Relaxed structures from a DFT study of AlH(CH3) adsorbed on Al/Ir-terminated IrAl(110) precovered with 2.9 PF3 per nm²

They can include metastable forms and reference structures, such as a clean host or a free molecule. Learned potentials proposed many of the starting structures, and made any amorphous part.

A slab (Al33CF9H4Ir32P3), relaxed in rev-vdW-DF2 with the first 32 atoms held:
82
Lattice="10.4141 0 0 -3.4714 9.8185 0 0 0 25" pbc="T T F"
Ir 0.868 1.227 6
Al 3.471 1.227 6
Ir 6.075 1.227 6
Al 8.678 1.227 6
Al 0 3.682 6
Ir 2.603 3.682 6
Al 5.207 3.682 6
Ir 7.81 3.682 6
Ir -0.868 6.136 6
Al 1.736 6.136 6
Ir 4.339 6.136 6
Al 6.943 6.136 6
Al -1.736 8.591 6
Ir 0.868 8.591 6
Al 3.471 8.591 6
Ir 6.075 8.591 6
Al 0 0 8.126
Ir 2.603 0 8.126
Al 5.207 0 8.126
Ir 7.81 0 8.126
Ir -0.868 2.455 8.126
Al 1.736 2.455 8.126
Ir 4.339 2.455 8.126
Al 6.943 2.455 8.126
Al -1.736 4.909 8.126
Ir 0.868 4.909 8.126
Al 3.471 4.909 8.126
Ir 6.075 4.909 8.126
Ir -2.603 7.364 8.126
Al 0 7.364 8.126
Ir 2.603 7.364 8.126
Al 5.207 7.364 8.126
Ir 6.088 1.203 10.198
Ir 2.557 3.718 10.231
Ir -0.81 6.103 10.227
Ir 4.396 6.102 10.241
Ir 0.826 8.626 10.238
Al 3.463 8.57 10.246
Ir 6.055 8.593 10.203
Ir 0.867 1.228 10.264
Al 3.476 1.247 10.264
Al 8.674 1.221 10.276
Al -0.002 3.675 10.281
Al 5.197 3.665 10.262
Ir 7.803 3.689 10.256
Al 6.965 6.148 10.263
Al 1.764 6.165 10.268
Al -1.741 8.576 10.262
Ir 4.327 2.456 12.266
Ir -2.58 7.349 12.267
Ir 2.639 7.389 12.275
Ir 7.825 0.006 12.357
Al 1.764 2.446 12.441
Al 6.875 2.413 12.36
Al -1.72 4.931 12.4
Al 3.491 4.914 12.415
Al 0.024 7.362 12.414
Al 6.964 9.743 12.377
Al 5.264 0.016 12.508
Ir -0.838 2.428 12.453
Ir 0.898 4.919 12.505
Ir 6.099 4.903 12.504
Al 5.227 7.405 12.502
Ir -0.836 9.81 12.505
H 9.239 2.878 14.003
Al 8.621 0.994 14.39
P 6.058 4.834 14.664
P 0.909 4.948 14.679
P -0.899 9.753 14.666
F 1.206 0.18 15.442
F 6.794 3.652 15.435
F 4.681 4.717 15.437
F -0.497 8.428 15.433
F 3.452 0.929 15.517
F 1.44 3.681 15.468
F -0.459 5.087 15.469
F 1.716 6.039 15.475
F 6.662 6.016 15.516
C 8.638 1.027 16.335
H 8.92 0.039 16.731
H 7.635 1.27 16.718
H 9.348 1.772 16.723

A slab (Al33CF9H4Ir32P3), relaxed in rev-vdW-DF2 with the first 32 atoms held:
82
Lattice="10.4141 0 0 -3.4714 9.8185 0 0 0 25" pbc="T T F"
Ir 0.868 1.227 6
Al 3.471 1.227 6
Ir 6.075 1.227 6
Al 8.678 1.227 6
Al 0 3.682 6
Ir 2.603 3.682 6
Al 5.207 3.682 6
Ir 7.81 3.682 6
Ir -0.868 6.136 6
Al 1.736 6.136 6
Ir 4.339 6.136 6
Al 6.943 6.136 6
Al -1.736 8.591 6
Ir 0.868 8.591 6
Al 3.471 8.591 6
Ir 6.075 8.591 6
Al 0 0 8.126
Ir 2.603 0 8.126
Al 5.207 0 8.126
Ir 7.81 0 8.126
Ir -0.868 2.455 8.126
Al 1.736 2.455 8.126
Ir 4.339 2.455 8.126
Al 6.943 2.455 8.126
Al -1.736 4.909 8.126
Ir 0.868 4.909 8.126
Al 3.471 4.909 8.126
Ir 6.075 4.909 8.126
Ir -2.603 7.364 8.126
Al 0 7.364 8.126
Ir 2.603 7.364 8.126
Al 5.207 7.364 8.126
Ir 0.909 1.192 10.238
Ir 6.095 1.226 10.203
Al 8.687 1.249 10.246
Ir 2.546 3.716 10.227
Ir 7.754 3.717 10.241
Ir -0.821 6.1 10.231
Ir 6.062 8.616 10.198
Al 3.477 1.242 10.262
Al -0.028 3.653 10.268
Al 5.184 3.67 10.263
Al 1.737 6.143 10.28
Ir 4.346 6.129 10.256
Al 6.953 6.153 10.262
Al -1.74 8.572 10.264
Ir 0.869 8.591 10.264
Al 3.476 8.598 10.276
Ir 9.511 2.429 12.275
Ir 4.316 2.469 12.267
Ir -2.591 7.362 12.266
Al 5.186 0.075 12.377
Al 1.712 2.457 12.414
Al 3.456 4.887 12.4
Al 8.659 4.904 12.415
Al -0.028 7.373 12.441
Al 5.275 7.405 12.36
Ir 4.324 9.812 12.357
Ir 2.571 0.009 12.505
Al 6.922 2.413 12.501
Ir 0.837 4.9 12.505
Ir 6.051 4.915 12.504
Ir 2.574 7.39 12.452
Al 6.886 9.803 12.508
H 2.911 6.94 14.002
Al 3.528 8.824 14.39
P 2.634 0.066 14.666
P 0.826 4.87 14.679
P 6.092 4.983 14.664
F 2.23 1.391 15.433
F 7.468 5.112 15.437
F 5.346 6.158 15.436
F 0.53 9.643 15.442
F 0.017 3.781 15.475
F 5.499 3.795 15.515
F 2.193 4.729 15.469
F 0.298 6.139 15.468
F -1.714 8.889 15.517
C 3.509 8.791 16.335
H 2.803 8.042 16.721
H 4.513 8.554 16.72
H 3.221 9.777 16.731

A slab (Al33CF9H4Ir32P3), relaxed in rev-vdW-DF2 with the first 32 atoms held:
82
Lattice="10.4141 0 0 -3.4714 9.8185 0 0 0 25" pbc="T T F"
Ir 0.868 1.227 6
Al 3.471 1.227 6
Ir 6.075 1.227 6
Al 8.678 1.227 6
Al 0 3.682 6
Ir 2.603 3.682 6
Al 5.207 3.682 6
Ir 7.81 3.682 6
Ir -0.868 6.136 6
Al 1.736 6.136 6
Ir 4.339 6.136 6
Al 6.943 6.136 6
Al -1.736 8.591 6
Ir 0.868 8.591 6
Al 3.471 8.591 6
Ir 6.075 8.591 6
Al 0 0 8.126
Ir 2.603 0 8.126
Al 5.207 0 8.126
Ir 7.81 0 8.126
Ir -0.868 2.455 8.126
Al 1.736 2.455 8.126
Ir 4.339 2.455 8.126
Al 6.943 2.455 8.126
Al -1.736 4.909 8.126
Ir 0.868 4.909 8.126
Al 3.471 4.909 8.126
Ir 6.075 4.909 8.126
Ir -2.603 7.364 8.126
Al 0 7.364 8.126
Ir 2.603 7.364 8.126
Al 5.207 7.364 8.126
Al 3.453 1.231 10.242
Ir 6.089 1.222 10.203
Ir 0.804 1.274 10.238
Ir 2.536 3.721 10.238
Ir -0.821 6.103 10.235
Al -1.728 8.6 10.241
Ir 0.916 8.562 10.231
Ir 6.058 8.614 10.192
Al 8.667 1.238 10.269
Al -0.019 3.684 10.299
Al 5.188 3.664 10.267
Ir 7.804 3.682 10.287
Al 1.738 6.139 10.275
Ir 4.361 6.119 10.254
Al 6.963 6.149 10.266
Al 3.475 8.585 10.256
Ir 2.566 0.031 12.253
Ir 4.287 2.446 12.258
Ir -2.566 7.386 12.256
Ir 4.29 9.779 12.328
Al 5.116 0.056 12.435
Al 6.86 2.397 12.439
Al 3.456 4.87 12.39
Al 8.659 4.946 12.426
Ir 2.597 7.386 12.414
Al 5.298 7.409 12.363
Al 6.949 9.754 12.439
Al 1.748 2.445 12.487
Ir 9.511 2.414 12.539
Ir 6.057 4.914 12.501
Ir 0.841 4.968 12.537
Al -0.029 7.471 12.469
H 3.097 6.88 13.905
Al 3.469 8.813 14.37
P 9.567 1.979 14.672
P 6.007 4.973 14.664
P 0.825 5.319 14.691
F 9.546 0.481 15.214
F 0.796 6.806 15.252
F 5.01 5.969 15.409
F 0.429 2.385 15.518
F 5.625 3.687 15.492
F 7.29 5.383 15.486
F -0.386 4.83 15.575
F 2.004 4.811 15.613
F 8.454 2.517 15.657
C 3.369 8.835 16.312
H 6.792 0.052 16.681
H 2.49 8.289 16.683
H 4.271 8.37 16.739

A slab (Al33CF9H4Ir32P3), relaxed in rev-vdW-DF2 with the first 32 atoms held:
82
Lattice="10.4141 0 0 -3.4714 9.8185 0 0 0 25" pbc="T T F"
Ir 0.868 1.227 6
Al 3.471 1.227 6
Ir 6.075 1.227 6
Al 8.678 1.227 6
Al 0 3.682 6
Ir 2.603 3.682 6
Al 5.207 3.682 6
Ir 7.81 3.682 6
Ir -0.868 6.136 6
Al 1.736 6.136 6
Ir 4.339 6.136 6
Al 6.943 6.136 6
Al -1.736 8.591 6
Ir 0.868 8.591 6
Al 3.471 8.591 6
Ir 6.075 8.591 6
Al 0 0 8.126
Ir 2.603 0 8.126
Al 5.207 0 8.126
Ir 7.81 0 8.126
Ir -0.868 2.455 8.126
Al 1.736 2.455 8.126
Ir 4.339 2.455 8.126
Al 6.943 2.455 8.126
Al -1.736 4.909 8.126
Ir 0.868 4.909 8.126
Al 3.471 4.909 8.126
Ir 6.075 4.909 8.126
Ir -2.603 7.364 8.126
Al 0 7.364 8.126
Ir 2.603 7.364 8.126
Al 5.207 7.364 8.126
Ir 0.876 1.222 10.192
Ir 7.799 3.695 10.197
Ir 4.36 6.128 10.195
Ir 0.864 8.596 10.195
Al 3.467 1.218 10.263
Ir 6.074 1.222 10.268
Al 8.689 1.231 10.262
Al -0.008 3.67 10.261
Ir 2.591 3.684 10.263
Al 5.203 3.677 10.266
Ir -0.867 6.135 10.276
Al 1.738 6.149 10.262
Al 6.949 6.141 10.273
Al -1.728 8.597 10.265
Al 3.465 8.581 10.262
Ir 6.077 8.588 10.274
Ir -0.854 2.447 12.27
Ir 6.049 4.865 12.345
Ir 2.601 7.373 12.27
Ir -0.863 9.815 12.282
Al 0.046 0.035 12.432
Al 1.722 2.41 12.444
Al 7.005 2.458 12.38
Al 8.644 4.841 12.44
Al 3.474 4.968 12.369
Al 5.166 7.299 12.441
Al 0.031 7.409 12.431
Ir 4.346 2.413 12.468
Ir 0.864 4.907 12.496
Ir 7.813 7.352 12.505
Al 1.713 9.786 12.476
Ir 4.363 9.797 12.498
H 3.877 2.302 14.037
Al 5.332 3.793 14.382
P 7.827 0.116 14.656
P 0.994 4.949 14.654
P 7.744 7.26 14.667
F 9.184 0.303 15.447
F 7.049 1.302 15.385
F 2.375 4.601 15.374
F 8.276 5.968 15.422
F 6.348 7.314 15.422
F 0.093 4.001 15.532
F 0.73 6.29 15.451
F -1.923 8.329 15.549
F 3.759 8.768 15.533
C 5.345 3.828 16.327
H 6.38 3.762 16.696
H 4.918 4.775 16.69
H 4.768 2.998 16.76

A slab (Al32F9Ir32P3), relaxed in rev-vdW-DF2 with the first 32 atoms held:
76
Lattice="10.4141 0 0 -3.4714 9.8185 0 0 0 25" pbc="T T F"
Ir 0.868 1.227 6
Al 3.471 1.227 6
Ir 6.075 1.227 6
Al 8.678 1.227 6
Al 0 3.682 6
Ir 2.603 3.682 6
Al 5.207 3.682 6
Ir 7.81 3.682 6
Ir -0.868 6.136 6
Al 1.736 6.136 6
Ir 4.339 6.136 6
Al 6.943 6.136 6
Al -1.736 8.591 6
Ir 0.868 8.591 6
Al 3.471 8.591 6
Ir 6.075 8.591 6
Al 0 0 8.126
Ir 2.603 0 8.126
Al 5.207 0 8.126
Ir 7.81 0 8.126
Ir -0.868 2.455 8.126
Al 1.736 2.455 8.126
Ir 4.339 2.455 8.126
Al 6.943 2.455 8.126
Al -1.736 4.909 8.126
Ir 0.868 4.909 8.126
Al 3.471 4.909 8.126
Ir 6.075 4.909 8.126
Ir -2.603 7.364 8.126
Al 0 7.364 8.126
Ir 2.603 7.364 8.126
Al 5.207 7.364 8.126
Ir 0.87 1.232 10.198
Al 3.481 1.242 10.248
Ir 6.129 1.189 10.234
Ir 2.549 3.721 10.234
Al 5.197 3.668 10.248
Ir 7.81 3.677 10.196
Ir 4.335 6.135 10.196
Ir 0.871 8.595 10.198
Al 8.692 1.23 10.273
Al -0.013 3.676 10.272
Ir -0.874 6.141 10.265
Al 6.935 6.126 10.273
Al 1.733 6.15 10.273
Al -1.726 8.605 10.273
Al 3.47 8.578 10.272
Ir 6.081 8.587 10.266
Ir 2.629 0.036 12.272
Ir -0.868 2.451 12.281
Ir 4.339 2.454 12.256
Ir 6.054 4.88 12.269
Ir 2.599 7.363 12.281
Al 0.053 0.038 12.428
Al 8.641 4.856 12.424
Al 5.168 7.311 12.424
Al 0.017 7.427 12.427
Al 5.188 0.014 12.487
Al 1.755 2.442 12.487
Al 6.92 2.479 12.475
Ir 0.855 4.924 12.496
Al 3.502 4.896 12.475
Ir 7.805 7.357 12.488
Ir 4.357 9.811 12.496
P 7.83 0.12 14.663
P 0.974 4.97 14.662
P 7.712 7.227 14.652
F 9.197 0.271 15.441
F 7.08 1.315 15.38
F 2.349 4.657 15.38
F 8.232 5.923 15.386
F 0.664 6.31 15.44
F 6.31 7.281 15.386
F 0.078 4.002 15.521
F -1.954 8.284 15.544
F 3.74 8.773 15.521
